Calculated properties

[transition-state theory on r2SCAN+rVV10] amorphous Al2O3 with 7.2×10¹⁴ OH/cm², bis(ethylbenzene)molybdenum adsorbed on a full inhibitor layer of ethanol (bound by EtOH + OH* → C2H5O* + H2O; 5.4 per nm²), 1.11 nm² supercell (remark: not checked against measurements; crowded by its periodic images; one patch of a glass that a learned potential made; the slab has a lower form; with estimated vibrations): Arrhenius activation energy of molecular desorption (250 °C) = 0.61 eV, log10 of the prefactor of molecular desorption in s⁻¹ (250 °C) = 18.4, log10 of the rate constant of molecular desorption in s⁻¹ (150 °C) = 11.2, log10 of the rate constant of molecular desorption in s⁻¹ (250 °C) = 12.6
[transition-state theory on ωB97M-V//r2SCAN+rVV10] methylated amorphous SiO2 (a model of SiOCH), with 2.8 Si-CH3 and 1.4 OH per nm², benzoic acid adsorbed, 1.45 nm² cell (remark: not checked against measurements; one patch of a glass that a learned potential made; the slab may have a lower form): Arrhenius activation energy of molecular desorption (250 °C) = 0.81 eV, log10 of the rate constant of molecular desorption in s⁻¹ (150 °C) = 8.4, log10 of the rate constant of molecular desorption in s⁻¹ (250 °C) = 10.2, log10 of the rate constant of molecular desorption in s⁻¹ (350 °C) = 11.5, log10 of the rate constant of molecular desorption in s⁻¹ (450 °C) = 12.3